PBEsol on HSE06 geometries run on rutile O2Sn, In incorporated on the Sn sublattice neighboring In incorporated on the Sn sublattice (In_{Sn}–In_{Sn}), charge -1, spin 1/2, about Cs symmetry, nucleus: Sn with 6 O at 2.04 to 2.07 Å, 4.89 Å from the atom with the most spin, mean of 2 alike (remark: the isotropic part lacks core polarization) finished: Fermi contact term of the ¹¹⁹Sn hyperfine interaction = 21.8 MHz, axial component b of the tin-119 hyperfine tensor (A∥ = A_iso + 2b) = -0.25 MHz